Calculated properties

crystal & symmetry & theory & result \\
\hline
cobalt pyroarsenate & #8 & r2SCAN+U & ρ$_{calc}$ 4.82 g/cm3; formation energy with respect to competing phases 17 meV per atom \\
Cd$_2$LiCsTe$_3$ & #25 & DFT (r2SCAN) & magnetization M 0.00 μB/atom \\
NiCoTh$_2$ & #38 & DFT (r2SCAN) & rigidity modulus 21 GPa; elastic modulus 58 GPa \\
Be$_5$Ca$_4$B$_2$N$_8$ & #35 & DFT-PBE & volume per atom 10.9 A^3/atom \\